DFT results

pristine am-InGaZnO<sub>4</sub> surface, C atom (bonded to 2 H, C and Zn) of intact adsorbed ZnEt2, adsorbed at an areal density of 0.86/nm² by r2SCAN ΔSCF on r2SCAN+rVV10 geometries (remark: its lab check passed, but had no case like this; one small patch, and a learned potential made the glass; at best metastable, as a reacted form is lower) => C 1s core-level binding energy (CLBE, from the surface's pre-adsorption vacuum level, aligned to one measured peak) 289.30 eV
adsorbed SiH<sub>3</sub>F on Mo(321) by optB88-vdW//rev-vdW-DF2 (remark: the same calculation in rev-vdW-DF2 missed its lab check; some starts fell apart, so it may be short-lived) => surface binding energy of the adsorbate, E<sub>b</sub> (negative if bound) -2.13 eV, energy of formation from HF(g), SiH<sub>4</sub>(g) and H<sub>2</sub>(g) -3.29 eV
bare Al(111) slab, surface Al atom (bonded to 6 Al, and to Cl of the adsorbate; 0.6 Å above the adsorbate-free surface's top heavy atom; one of 2 alike) beside the adsorbed product of the step MoCl4* → MoCl3* + Cl* (earlier: MoCl5 dissociates at its bond to Cl), adsorbed at an areal density of 0.91/nm² by r2SCAN ΔSCF on r2SCAN+rVV10 geometries (remark: its lab check passed, but had no case like this; the product may have lower forms) => Al 2p3/2 core-electron binding energy (CEBE) from E<sub>F</sub> on a scale anchored to one measured line 72.91 eV, ΔBE(Al 2p3/2) vs. the substrate peak 0.26 eV, Al 2p3/2 initial-state shift vs. the substrate line 0.34 eV, final-state contribution to the Al 2p3/2 core-level shift relative to the substrate peak -0.08 eV
gas-phase reaction Cu(hfac)(PMe3) → Cu(hfac) + PMe3, hfac: hexafluoroacetylacetonato by CCSD(T)//PBE0-D3(BJ) => bond dissociation energy at 298 K (as an enthalpy) 194.2 kJ mol⁻¹
β-Si<sub>3</sub>N<sub>4</sub>, Pb<sub>Si</sub> defect, defect charge of 0 by r2SCAN => Q_N (Bader, single atom at r = 3.2 Å from the defect centre) -2.31 e, q<sub>Bader</sub>(N) averaged over 2 atoms 3.4 Å from the defect center -2.31 e
single Sb atom on unsupported 1H-phase WS<sub>2</sub> monolayer with a W vacancy and three of the S atoms bonded to it also missing, cut from the upper face, adsorbed state for incidence from below by r2SCAN+rVV10 (remark: this method missed its lab check) => Δz from the sheet mid-plane (positive upward) -2.18 Å
AlH2 adsorbed on Cu(111) by RPBE//rev-vdW-DF2 (remark: the same calculation in rev-vdW-DF2 missed its lab check; some starts fell apart, so it may be short-lived) => E<sub>f</sub> relative to Al(s) and H<sub>2</sub>(g) 0.11 eV
amorphous In-Ga-Zn oxide (In:Ga:Zn = 3:1:2), O atom (neighbours Zn at 2.07 Å (which has 4 O), In at 2.15 Å (5 O), In at 2.20 Å (5 O), In at 2.25 Å (5 O); 3.34 Å from the defect) at an O vacancy (charge +2; the missing O was bonded to 3 In and 1 Zn; nearest metals Zn at 1.9 Å, In at 1.9 Å, In at 2.6 Å, In at 2.9 Å and In at 3.0 Å) by LAK with a full core hole on r2SCAN geometries (remark: such values missed their lab check; a learned potential made the glass) => O K-edge absorption onset shift relative to the same atom without the defect 0.58 eV, O K-edge XAS spectral centroid relative to that of the same atom in the absence of the defect -0.29 eV